{"formula": "F impurity in the Σ27 (115)/[1-10] symmetrical tilt grain boundary of fcc Cu", "case": "solute swapped for a Cu atom 3.1 Å from the plane of the boundary, one per 1.00 nm² of boundary area", "xc": "r²SCAN", "remark": "this method missed its lab check", "segregation energy from a substitutional site in bulk Cu (negative if bound) [eV]": -0.37}